[MACE-MPA-0 (machine-learned potential)] PtCu5Co4 in P3m1: bulk modulus B = 162 GPa
[PBEsol] Li1 Ni8 in No. 139: bulk modulus B = 188 GPa